Simulation summary

* lithium strontium orthosilicate (No. 121): DD-RSH-CAM calculated largest gap near E<sub>F</sub> 8.978 eV, calculated ε(lowest unoccupied) − ε(highest occupied) 8.978 eV
* MnFeGe (Pmmn), (010) surface, 9.4 Å film: DFT-PBEsol surface energy γ 2.1 J/m²
* Sr<sub>2</sub>ZnGa<sub>4</sub>Al<sub>3</sub> (No. 115), neutral Al vacancy (5-fold site), 30-site supercell, all Δμ = 0 relative to the elemental phases: DFT-PBEsol defect formation enthalpy ΔH<sub>f</sub> 0.8 eV
* Zr<sub>4</sub>NiCu(100) slab (No. 97), 6.5 Å slab: DFT-PBEsol work function Φ 3.3 eV
* Cu<sub>3</sub>BiS<sub>4</sub> (No. 31), Sb substitutional on Bi, 1 of 4 replaced: DFT-PBEsol substitution energy 0.0 eV
* BaLaAu<sub>4</sub>(11-20) slab (No. 191), 7.1 Å slab: hybrid DFT (HSE06) (remark: doubtful: it includes the strain energy of another functional's geometry) surface energy γ 0.8 J/m²
* Mg<sub>2</sub>Rh<sub>5</sub>B<sub>4</sub> (No. 69): PET-OMAD-S (machine-learned potential) shear modulus (VRH average) 69.87 GPa, Hill-averaged Young's modulus 183.6 GPa, Poisson's ratio (Voigt–Reuss–Hill average) 0.314
* CsGeBiBr<sub>6</sub> (No. 149), Sb substitutional on Bi, 25% Sb substitution: hybrid DFT (HSE06) calculated largest gap near E<sub>F</sub> 3.463 eV, calculated ε(lowest unoccupied) − ε(highest occupied) 3.463 eV
* Ba<sub>2</sub>V<sub>3</sub>O<sub>9</sub> (No. 4): PBEsol+DMFT largest screened d-shell local moment in the paramagnetic phase 0.993 μB, maximum instantaneous local moment of a d shell 1.578 μB
* Ti4MoSi3 (Cmmm): r2SCAN+D3(BJ) N(E) within ~0.4 eV of E<sub>F</sub> 0.720 states/eV per atom
* Hf4Bi7Sb (I-42m): r2SCAN+SOC mixing energy relative to HfSb<sub>2</sub> and HfBi<sub>2</sub> in the P4/nmm structure -3.733 meV atom⁻¹
* Hf<sub>2</sub>Zn<sub>2</sub>Ga(100) slab (No. 127), 6.4 Å slab: DFT (r2SCAN) work function Φ 3.7 eV